Calculated properties

According to PBEsol (partly with r2SCAN force constants) + T-matrix and Boltzmann transport, manganese substituting for carbon in 4H-CSi (4H polytype, quasi-cubic (k) C site, charge +1, 2 unpaired electrons, Mn relaxed off the site, like an interstitial beside a vacancy, no free-carrier scattering, 1e20 defects/cm³, 300 K, relaxation-time approximation) (remark: the same calculation in r2SCAN missed its lab check on dopants that give free carriers; the defect's scattering is probably a little low; leaves out scattering by the defect's spin or reorientation; from a small supercell, whose images affect the defect strongly) has a frequency at which the cumulative κL reaches 50% of its total of 2.3 THz and a cutoff phonon mean free path for 50% accumulation of κ_lat of 2000 nm.